DFT results

We ran PBEsol on AlInHg2Cl4 (Cm) and found that its E_f is -0.97 eV/atom.